Calculated properties

1. ordered Zr0.4Ti0.6N (I4/mmm): LDA density of states within about 0.4 eV of the Fermi energy 0.406 states/eV per atom
2. Si2CGe (R3m): GGA-PBE E_form 0.38 eV atom⁻¹
3. Ru4GeSi3 (R3), neutral Ru-on-Ge antisite, 32-atom cell, from the pure elements: GGA-PBEsol ΔEf 2.22 eV
4. MoReS4 (Pmma): PBE+D3(BJ) density of states within about 0.4 eV of the Fermi energy 0.413 states/eV per atom
5. SnSi4C3Ge2 (Cm): GGA-PBEsol density of states within about 0.4 eV of the Fermi energy 0.133 states/eV per atom
6. LaB4C2 (P4/mmm), Va_B^× defect, 28-atom cell: LDA mean outward NN displacement Δr around the defect -0.040 Å, maximum change in position of a host atom 0.111 Å
7. M'-YTaO4 (P2/c), neutral O vacancy (3-fold site), 24-atom cell, from the pure elements: GGA-PBE ΔEf 6.50 eV
8. ordered NiGe0.5Si0.5(100) surface (Pmn21), 10.1 Å film: GGA-PBE workfunction 4.71 eV
9. ordered Mg0.5Cd0.5Cl2 (C2/m), 2D sheet, 2 layers: PBE+D3(BJ) mean NN distance 2.540 Å, vertical height h between the lowest and highest atoms 8.776 Å, average interlayer spacing 5.895 Å
10. Mg3Li2As2Se (P4/mmm): GGA-PBEsol E_form -0.72 eV atom⁻¹
11. Al2AsSb (R3m), (11-20) surface, 8.4 Å film: PET-OMAD-S (machine-learned potential) surface energy σ 0.61 J/m2
12. ordered Sn0.5Ge0.5 (F-43m): revPBE calculated VBM–CBM gap 0.00 eV
13. WMoSTe3 (P3m1), neutral Te vacancy (site 3 of 3), 24-atom cell: rev-vdW-DF2 calculated E_LUMO − E_HOMO 0.000 eV
14. rock-salt ZrN (Fm-3m), P substituting for N, 1 in 16: LDA density of states within about 0.4 eV of the Fermi energy 0.324 states/eV per atom
15. Cs2TiGe3O9 (P63/m), neutral Ge vacancy, 30-atom cell, from the pure elements: GGA-PBE ΔEf 10.18 eV
16. Ga4In6P6SbAs3 (Pm): GGA-PBEsol (remark: doubtful: it includes the strain energy of another functional's geometry) E_form -0.20 eV atom⁻¹